Calculated properties

[DFT-r2SCAN] near-interface Si dangling bond with two C and one N back-bonds at nitrided SiO2 on 4H-SiC(11-20), 0.6 Å into the 4H-SiC from interface 1, total charge 0, reaction: Si• + H2O → Si-OH + H (remark: one path at one site in one model; an end point may not be fully relaxed; not checked against measurements): energy of the initial state relative to the neutral dangling bond alone and H2O in the gas = 0.02 eV
[DFT-r2SCAN] SiO2 on Si0.75Ge0.25(001) strained to Si, Si dangling bond (backed by two Si and one Ge, a centre of the Pb family) near the interface, 0.9 Å into the Si0.75Ge0.25 from interface 1, total charge 0, reaction: Si• + H2O → Si-OH + H (remark: one path at one site in one model; the released atom ends up bonded, not free; not checked against measurements): energy of the initial state relative to the neutral dangling bond alone and H2O in the gas = -0.31 eV, energy of the transition state relative to the neutral dangling bond alone and H2O in the gas = 0.68 eV
[LC-ωPBE] a Ge dangling bond (backed by two Si and one Ge) near the interface of SiO2 on relaxed Si0.5Ge0.5(001), 0.9 Å into the Si0.5Ge0.5 from interface 1, total charge 0, reaction: Ge• + H2O → Ge-OH + H (remark: one path at one site in one model; the released atom ends up bonded, not free; not checked against measurements): energy of the initial state relative to the neutral dangling bond alone and H2O in the gas = 0.02 eV, energy of the transition state relative to the neutral dangling bond alone and H2O in the gas = 1.27 eV